Relaxed structures from a DFT study of the aqueous cleavage of the In-P bond of InCl2(H2O)-PH2 (a cluster model of InP) by HF; 3 further explicit waters

They can include metastable forms and fragments. Learned potentials proposed many of the starting structures.

An intermediate (2 Cl, 1 F, 11 H, 1 In, 4 O and 1 P atoms, singlet), relaxed in B3LYP-D4 in a continuum of water:
20
pbc="F F F"
O 1.261 0.356 -1.197
In 0.909 -1.62 -0.18
Cl 1.895 -3.027 -1.893
Cl 2.892 -1.073 1.264
P -1.017 -2.044 1.363
F -1.044 -1.236 -1.89
O 1.509 1.926 0.947
O -2.176 0.772 -1.252
O -1.262 1.524 1.134
H 1.356 1.079 -0.517
H 0.539 0.627 -1.789
H -1.588 -3.051 0.541
H -0.28 -2.956 2.166
H -2.012 1.481 -1.895
H 1.946 2.792 0.979
H 2.079 1.318 1.454
H -1.55 -0.362 -1.625
H -1.807 1.097 -0.376
H -1.359 0.701 1.641
H -0.294 1.697 1.124
